Calculated properties

| Crystal | Symmetry | Functional | Result |
|---|---|---|---|
| C6H16N2S4W | #2 | r2SCAN+rVV10 shifted to the HSE06 gap | n(0) 2.00; electronic dielectric constant 4.02; refractive index at 589 nm 2.12; birefringence in the long-wavelength limit 0.041; optical anisotropy Δn (589 nm) 0.066; Abbe no. 10 |
| Tl2Ag(CO3)2 | #12 | r2SCAN shifted to the HSE06 gap | n(0) 2.66; electronic dielectric constant 7.08; birefringence in the long-wavelength limit 1.827; optical anisotropy Δn (589 nm) 1.041; lowest photon energy with direct absorption coefficient α_dir ≥ 1 μm⁻¹ 1.77 eV; calculated absorption edge offset above E_g 0.05 eV |
| Tl2CuZnF6 | #139 | r2SCAN shifted to the HSE06 gap | n(0) 1.79; electronic dielectric constant 3.19; refractive index at 589 nm 1.82; birefringence in the long-wavelength limit 0.063; optical anisotropy Δn (589 nm) 0.075; Abbe no. 33 |
| C10H10Cl2N2O4 | #14 | r2SCAN+rVV10 shifted to the HSE06 gap | n(0) 1.80; electronic dielectric constant 3.24; refractive index at 589 nm 1.84; birefringence in the long-wavelength limit 0.207; optical anisotropy Δn (589 nm) 0.228; Abbe no. 25 |
| Sr2SeF2 | #139 | r2SCAN shifted to the HSE06 gap | n(0) 1.93; electronic dielectric constant 3.72; refractive index at 589 nm 1.99; birefringence in the long-wavelength limit 0.085; optical anisotropy Δn (589 nm) 0.107; Abbe no. 22 |
| CoMnBr4 | #12 | r2SCAN+U+rVV10 shifted to the HSE06 gap | n(0) 1.98; electronic dielectric constant 3.91; refractive index at 589 nm 2.03; birefringence in the long-wavelength limit 0.051; optical anisotropy Δn (589 nm) 0.055; Abbe no. 27 |
| YCuF6 | #148 | r2SCAN shifted to the HSE06 gap | n(0) 1.58; electronic dielectric constant 2.48; refractive index at 589 nm 1.61; birefringence in the long-wavelength limit 0.017; optical anisotropy Δn (589 nm) 0.020; Abbe no. 25 |
| CoTc2O8 | #164 | r2SCAN+U+rVV10 shifted to the HSE06 gap | n(0) 2.17; electronic dielectric constant 4.72; refractive index at 589 nm 2.29; birefringence in the long-wavelength limit 0.035; optical anisotropy Δn (589 nm) 0.060; Abbe no. 13 |